GaN, Mn_Ga–V_N complex, charge +2, spin 3/2, about Cs symmetry, nucleus: Ga with 4 N at 1.93 to 1.99 Å, 3.17 Å from the atom with the most spin, mean of 2 alike; DD-PBE0 on HSE06 geometries (remark: may be spin-contaminated); ⁶⁹Ga quadrupolar coupling constant CQ: 11.7 MHz; atomic spin population (Voronoi partitioning): 0.009 electrons
beta-Ga2O3 in C2/m, F on O's site next to Zn on Ga's site, charge +1, spin 1/2, on the Ga site with 4 O at a mean 1.84 Å and the O site with 3 Ga at a mean 1.91 Å, about C1 symmetry, nucleus: Ga with 4 O at 1.82 to 1.88 Å, 3.21 Å from the atom with the most spin; r²SCAN on HSE06 geometries; ⁶⁹Ga quadrupolar coupling constant CQ: 20.1 MHz; atomic spin population (Voronoi partitioning): -0.003 electrons